Computed values

With r2SCAN+U, we obtain for Ni2Sc2O7 (Fd-3m) an electronic dielectric constant of 10.4, a lattice contribution to the static dielectric constant of 10.8, a refractive index of 3.22, a birefringence magnitude of 0.000, a reflectance in the transparent region below the gap of 0.276 and an α_e of 19.1 Å³ per formula unit.